Simulation summary

- MoO<sub>6</sub>RbTe (space group #149), under uniaxial strain of +0.5% in the [0001] direction: r²SCAN unit-cell parameter a 5.329 angstrom, lattice constant c 6.212 angstrom, theoretical density 4.402 g cm⁻³, mean nearest-neighbour (NN) spacing 2.063 angstrom, shortest center-to-vertex distance in the O coordination polyhedron 1.948 angstrom, d<sub>max</sub> from O to its first coordination shell 1.976 angstrom
- PtSiTi (space group #216), pressure: 8 GPa: r²SCAN unit-cell parameter a 5.791 angstrom, theoretical density 9.268 g cm⁻³, mean nearest-neighbour (NN) spacing 2.508 angstrom, shortest center-to-vertex distance in the Pt coordination polyhedron 2.508 angstrom, d<sub>max</sub> from Pt to its first coordination shell 2.508 angstrom, volume change -3.974 %
- rubidium hexafluororuthenate(V) (RbRuF<sub>6</sub>) (space group #166): HSE unit-cell parameter a 7.849 angstrom, lattice constant c 7.813 angstrom, theoretical density 3.591 g cm⁻³, mean nearest-neighbour (NN) spacing 2.003 angstrom
- Rh<sub>3</sub>Sb (space group #194): r²SCAN unit-cell parameter a 5.610 angstrom, lattice constant c 4.446 angstrom, theoretical density 11.80 g cm⁻³, mean nearest-neighbour (NN) spacing 2.742 angstrom